Within r²SCAN, Mn3Pd12Sn in P4/mmm, tetragonal is found to have a states at the Fermi level of 0.76 per eV per atom.
Al10LaPd2 in Fmmm, orthorhombic was studied in r²SCAN, where its states at the Fermi level equals 0.36 per eV per atom.
Ge2La6STe3 in C2/m, monoclinic was studied in r2SCAN+rVV10, where its states at the Fermi level equals 0.37 per eV per atom.
Within r²SCAN, Au3Ga2Rb in Pnma, orthorhombic is found to have a states at the Fermi level of 0.28 per eV per atom.
Au4Cu4Ge in I4/mmm, tetragonal was studied in r²SCAN, where its states at the Fermi level equals 0.28 per eV per atom.
Cu4FeSe4 in I-42m, tetragonal was studied in r²SCAN, where its states at the Fermi level equals 0.30 per eV per atom.
Within r²SCAN, AlNbPtTi in Pmmm, orthorhombic is found to have a states at the Fermi level of 0.64 per eV per atom.
Ca4In5Mg in P4/mmm, tetragonal was studied in r²SCAN, where its states at the Fermi level equals 0.42 per eV per atom.
Ca3Ru2Zn9 in Immm, orthorhombic was studied in r²SCAN, where its states at the Fermi level equals 0.41 per eV per atom.
Within r²SCAN, NiPZr in P-6m2, hexagonal is found to have a states at the Fermi level of 0.60 per eV per atom.
GaSb2Sc6 in P-62m, hexagonal was studied in r²SCAN, where its states at the Fermi level equals 0.64 per eV per atom.
Al13Ru4 in C2/m, monoclinic was studied in r²SCAN, where its states at the Fermi level equals 0.21 per eV per atom.